Calculated properties

We ran HSE06 on orthorhombic Na4Ag2Se3 (Immm) and found that its calculated smallest direct gap is 1.52 eV, its theoretical density is 4.12 g cm⁻³ and its energy relative to competing phases is 44 meV atom⁻¹.